We ran r2SCAN+rVV10 on the etch step (*Si)2(*SiCl)SiCl + FNO(g) → (*Si)(*SiCl)SiClF + *Si(NO) (FNO breaking the Si-Si back bond) on Cl/Si(100)-(2×1) with Cl-Si-Si-Cl dimers (simulation cell of 1.18 nm²) (remark: other bonds change too) and found that its zero-point correction to the reaction energy (from the separated reactants to the product) is 0.10 eV.
We ran r2SCAN+rVV10 on the reaction SiH2Cl2(g) → SiHCl2* + H* (dissociative adsorption; SiHCl2 goes to the B atom and H to the Ge atom) at the two atoms of one dimer (bare Ge and bare B) on clean Ge(001)-2×1 (2.56 nm² cell) (remark: one fragment hasn't reached its own site; other bonds change too) and found that its zero-point correction to the reaction energy (from the separated reactants to the product) is -0.01 eV.
When the etch step *HfF4 + HF(g) → *HfF4-F + H (on 1 O), where F is shared with Hf (HF splitting its H-F bond) on amorphous HfO2 with 6.7 F per nm² (at a site where one Hf atom starts bonded to O at 1.96, O at 2.03, O at 2.03, F at 2.16, F at 2.18, F at 2.25, F at 2.43 Å, 1.19 nm² cell) is calculated with r2SCAN+rVV10 (remark: one patch of a glass that a learned potential made; one site of one small amorphous model; other bonds change too; the product isn't quite the equation's; the surface is metastable, as it has a lower form), the zero-point correction to the reaction energy (from the separated reactants to the product) is 0.12 eV.
When the reaction O-Co(C5H5)* + iPrOH → O-Co(OiPr)* + CpH (co-reactant's ligand exchange; following O-H* + CoCp2 → O-Co(C5H5)* + CpH; the grafted Co is bonded to one O and one OH of the surface) on α-cristobalite SiO2(101) with 4.9 single silanols per nm² (1.63 nm² cell) is calculated with r2SCAN+rVV10 (remark: a second program differs on some of this step's energies; the reference surface isn't in its lowest form; the reference surface relaxed to a lower form), the zero-point correction to the reaction energy (from the separated reactants to the separated products) is -0.04 eV.
When the reaction O-H* + Ti(NEtMe)4 → O-Ti(NEtMe)3* + HNEtMe (first ligand exchange) on hydroxylated TiO₂ (anatase) (001), 4.7 terminal OH/nm^2 (A = 1.28 nm² per surface cell) is calculated with r2SCAN+rVV10, the zero-point correction to the reaction energy (from the separated reactants to the separated products) is 0.06 eV.
When the reaction MoCl4* → MoCl3* + Cl* (further dissociation; following MoCl5 → MoCl4* + Cl*; the grafted Mo is bonded to four Ta of the surface) on Ta(110) clean surface (A = 1.23 nm² per surface cell) is calculated with r2SCAN+rVV10 (remark: other bonds change too; the starting surface has a lower form), the zero-point correction to the reaction energy is 0.00 eV.
When the reaction PH3(g) → PH2* + H* (dissociative adsorption) at two atoms of one trimer (bare As and bare As) on clean (2×2)-reconstructed InAs(111)B surface (A = 1.92 nm² per surface cell) is calculated with r2SCAN+rVV10 (remark: other bonds change too), the zero-point correction to the reaction energy (from the separated reactants to the product) is 0.03 eV.